DFT results

Crystal, Symmetry, System, Theory, Remark, Result
bare W(110), -, "Mo(CO)6 adsorbed on a full inhibitor layer of octylphosphonic acid (bound by OctPO3H2 → PC8H18O3* + ½ H2; 5.4 per nm²), 1.48 nm² cell", optB88-vdW//r2SCAN+rVV10, not checked against measurements, E_ads of the molecule (negative = bound) -0.71 eV
"bare, unpassivated NiSi(010) (space group No. 62, Pnma setting, b shortest)", -, "surface Ni atom (bonded to 4 Si, and to C and Mo of the adsorbate; 0.1 Å above the adsorbate-free surface's top heavy atom) beside intact adsorbed Mo(CO)6, 0.89 nm⁻² coverage", RPBE ΔSCF on r2SCAN+rVV10 geometries, "its lab check passed, but had no case like this; the thin slab distorts; the surface is metastable, as it has a lower form; its calibration, in a metal, may not carry over; at best metastable, as a reacted form is lower; a bond of the surface opens", binding energy Eb of the nickel 2p3/2 level with respect to the Fermi energy after calibration to one experimental line 853.12 eV
anatase (TiO2), -, Ni-on-Ti substitution, DD-RSH-CAM, this charge state isn't settled, "minimum Ni–O interatomic distance in charge state +4 1.81 angstrom; distance of the Ni atom from the lattice site, charge +4 0.51 angstrom; minimum Ni–O interatomic distance in charge state +3 1.90 angstrom; distance of the Ni atom from the lattice site, charge +3 0.25 angstrom; minimum Ni–O interatomic distance in charge state 0 2.05 angstrom; distance of the Ni atom from the lattice site, charge 0 0.01 angstrom"
hydroxylated (0001) surface of α-Al2O3 with a bridging OH density of 15.3 nm⁻², -, "reaction O-H* + Si2Cl6 → O-Si(SiCl3)Cl2* + HCl (first ligand exchange; SiCl3 = trichlorosilyl), lateral cell area of 1.37 nm²", r2SCAN+rVV10, this method missed its lab check on barriers, ΔE‡ measured from the infinitely separated reactants 0.17 eV
bare Mo(110), -, "C atom (bonded to 3 H and C) of intact adsorbed BuOH, coverage 0.89 per nm²", r2SCAN on r2SCAN+rVV10 geometries, the hole is probably overscreened in this small cell, "Bader charge on core-ionised C, counting the hole's positive charge -1.11 e; adsorbate's uptake of Bader electrons in response to core ionisation (overstates the charge transfer) 0.33"
gaseous GeH3(SiMe3), -, name: (trimethylsilyl)germane, CCSD(T)//ωB97X-D3(BJ), -, vertical ionization potential 9.55 eV
zinc-blende GaAs, F-43m, "K on Ga's site, charge -2, K relaxed off the site, no free-carrier scattering", PBEsol (partly with r2SCAN force constants) + T-matrix and Boltzmann transport, "the same calculation in r2SCAN missed its lab check on dopants that give free carriers; the defect's scattering is probably a little low; from a small supercell, whose images affect the defect strongly; rough, as an atom is too loosely held to be harmonic", concentration of defects at which the phonon thermal conductivity at 300 K falls by 10% 2.1e+18 cm⁻³; concentration of defects at which the phonon thermal conductivity at 300 K falls by 50% 3.9e+19 cm⁻³
interstitial Cl in amorphous Ga-Zn-O with an Ga/Zn atomic ratio of 1/5, -, "charge -1, as a chloride ion, with Cl bonded to Zn at 2.33 Å, Zn at 2.46 Å, Zn at 2.58 Å", r2SCAN meta-GGA, a learned potential made the glass, wavenumber of the highest harmonic normal mode of the defect in a frozen host 269 cm⁻¹; AIM charge q(Cl) of that atom -0.67 e
gas-phase dissociative ionization e⁻ + Si(nPr)F3 → Si(nPr)F2 + F⁺ + 2 e⁻, -, -, ωB97M-V//ωB97X-D3(BJ), not checked against measurements, thermochemical reaction threshold ΔE(0 K) 24.50 eV
β-Si3N4(0001) slab terminated by 6.0 NH2 and 6.0 NH per square nanometer of surface, -, "C atom (bonded to H, 2 C and Mg; one of 7 alike) of intact adsorbed MgCp2, 0.67 nm⁻² coverage", r2SCAN ΔSCF on r2SCAN+rVV10 geometries, "its lab check passed, but had no case like this; partly dissociated, with a bond stretched by over 18%", C 1s core-electron binding energy (CEBE) from the adsorbate-free substrate's vacuum level on a scale anchored to one measured line 288.00 eV
wurtzite-structure AlN with 8.33% of its cation sites occupied by In, -, "(0001) growth plane, +1% biaxial strain, one quasi-random Al44In4N48 simulation cell, free of domain walls", r2SCAN+rVV10, this method missed its lab check, "piezoelectric charge constant d33,f of a clamped film, perpendicular to the film plane 4.72 pm/V"
the gas-phase reaction Mo(PhMe)2 → Mo(PhMe) + PhMe, -, -, CCSD(T)//PBE0-D3(BJ), not checked against measurements, ΔrH(298 K) 378.8 kJ mol⁻¹
aqueous cleavage of the Ti-N bond of Ti(OH)3-NHTi(OH)3 (a cluster model of the oxidised surface of a nitride of Ti) by HO2⁻ (keeping its O-O bond), -, "3 additional explicit waters, etchant concentration 1 mol/L, via initial coordination of the entering group to the metal", ωB97M-V/SMD//B3LYP-D4, "this method missed its lab check; the change with temperature is unreliable; a lower path may exist; the metal has fewer neighbors than in many solids, so may react far more easily than its film; the metal may hold too few waters; ωB97M-V's barriers on metals are below measured ones; forms with a further bridge, which can be much lower, were left out", "Gibbs free energy barrier at 80 °C (largest rise from the reactants or any preceding minimum, including off-path minima) 38.0 kJ mol⁻¹; log10 of the Eyring rate constant per bond (s⁻¹) at 80 °C and 1 M etchant 7.2"
methylated amorphous SiO2 with 2.8 Si-CH3/nm² and 1.4 OH/nm² (model of SiOCH), -, "reaction O-H* + Ru(EtCp)(NC4H4) → O-Ru(EtCp)* + pyrrole (Ru(EtCp)(NC4H4) = (ethylcyclopentadienyl)(pyrrolyl)ruthenium) at a full inhibitor layer of (dimethylamino)trimethylsilane (bound by SiMe3(NMe2) + H* → SiC3H9* + C2H7N; 0.7 per nm²), 1.45 nm² periodic slab, gas held at 10 Pa", transition-state theory on optB88-vdW//r2SCAN+rVV10, not checked against measurements; one patch of a glass that a learned potential made; the slab may have a lower form; with estimated vibrations, Arrhenius activation energy for desorption of the gaseous product at 250 °C 1.02 eV; log10 of the rate coefficient for desorption of the gaseous product in s⁻¹ at 250 °C 7.6
interstitial F in amorphous In-Ga-Zn oxide (In:Ga:Zn = 1:3:2), -, "at a site where it rests at charge -1 as a fluoride ion, with F bonded to Zn at 2.03 Å, Ga at 2.03 Å, Fermi level at the conduction band minimum, against ½F2", r2SCAN meta-GGA, a learned potential made the glass; not checked against measurements; one site in one model, E^f (q = -1) -3.42 eV
a Si dangling bond (backed by two O and one Si) near the interface of SiO2 on Si0.75Ge0.25(110) strained to Si, -, "1.4 Å into the amorphous SiO2 from interface 1, total charge 0, reaction: Si-H + H2O → Si-OH + H2", HSE06 hybrid DFT, one path at one site in one model; the products have a lower arrangement; not checked against measurements, "energy of the transition state relative to the final state 1.75 eV; reaction energy, ΔE -0.02 eV"
the reaction CH2NH2* → CH2NH* + H* on Al-terminated RuAl(100), -, -, harmonic transition-state theory on optB88-vdW//rev-vdW-DF2, the same calculation in rev-vdW-DF2 missed its lab check on barriers, "log10 k_fwd (s⁻¹) at 200 °C 3.5; log10 k_fwd (s⁻¹) at 300 °C 5.1; log10 k_fwd (s⁻¹) at 400 °C 6.3; log10(k_rev/s⁻¹) at 300 °C, per site at unit coverages 5.6"
amorphous HfO2 with 6.7 OH per 100 Å² of surface, -, "reaction [C5H7O2]* + Hf(OtBu)4 → OtBu* + [C5H7O2]Hf(OtBu)3* (Hf(OtBu)4 = tetrakis(tert-butoxo)hafnium) at a full inhibitor layer of acetylacetone (enol) (bound by Hacac + OH* → C5H7O2* + H2O; 3.3 per nm²), less one molecule per cell,, slab cell with a surface area of 1.19 nm²", r2SCAN+rVV10, not checked against measurements; an unconfirmed saddle; one patch of a glass that a learned potential made, "transition-state level, with the zero of energy at the separated reactants 0.93 eV"
wurtzite Al0.67Sc0.33N(0001) film sandwiched between two Pt(111) electrodes under short-circuit boundary conditions, -, "8 cation planes thick, ordered alloy with zigzag chains of the rarer cation, fcc Pt strained to fit the film, abrupt single-domain model, with 1/3 N added for each outermost cation at its top interface, polarized away from the top interface", HSE06 band edges on the r2SCAN+rVV10 line-up, this method missed its lab check, conduction-band offset from the electrode Fermi level (P away from the interface) 2.61 eV; electron Schottky barrier height with polarization pointing toward the interface 2.47 eV; p-type Schottky barrier with polarisation pointing away from the interface 1.59 eV; Φp (P pointing toward the interface) 1.73 eV
cubic InP, F-43m, "uniaxial tension along [111] superimposed on a constant hydrostatic pressure of 4 GPa, other stress components relaxed, stress and strain relative to the hydrostatic state", HSE06 on r2SCAN geometries, not checked against measurements; in r2SCAN an instability sets in before the peak, "ideal strength in tension, estimated at the strain where the r2SCAN stress peaks 17.6 GPa"
reaction [SiF3(OH)(H2O)2](aq) ⇌ [SiF3(OH)2]⁻(aq) + H2O + H⁺(aq), -, -, PBE0-D3(BJ)/SMD//B3LYP-D4 with 12 explicit outer waters, the same calculation in ωB97M-V/SMD missed its lab check; the method's mean absolute error on like measurements is 2.2 log units, acidity constant pK_a at 25 °C -0.8
amorphous 3:1:1 indium-gallium-zinc oxide, -, "O atom (bonded to 3 In and 1 Zn; 2.93 Å from the defect) at an O vacancy holding two H (charge 0; as two H on metals; the missing O was bonded to 3 In and 1 Ga; nearest metals Ga at 1.8 Å, In at 2.3 Å, In at 2.7 Å, In at 2.7 Å and In at 3.4 Å)", r2SCAN meta-GGA, not checked against measurements; a learned potential made the glass; with the core hole its sign may differ, initial-state O 1s binding energy relative to the average for oxygen in the defect-free film 0.04 eV; defect-induced initial-state shift in the O 1s binding energy of the same atom 0.02 eV
hexagonal GaN, -, "Ga interstitial, charge +2, spin 1/2, about C3v symmetry, nucleus: N with 4 Ga at 1.93 to 1.95 Å, 5.85 Å from the atom with the most spin, mean of 3 alike", PBEsol on HSE06 geometries, "the sign means little, as η is near 1", e²Qq/h (¹⁴N) 0.11 MHz
"InGaZnO4 (amorphous, low density, 4.75 g/cm³)", -, "O vacancy (charge +1; the missing O was bonded to 3 In; nearest metals In at 1.8 Å, In at 2.0 Å, In at 2.2 Å, Zn at 3.2 Å and Zn at 3.4 Å)", HSE06 hybrid DFT, not checked against measurements; a learned potential made the glass, energy measured from the midpoint of the two neighbouring charge states' energies (never thermodynamically stable if positive) 0.74 eV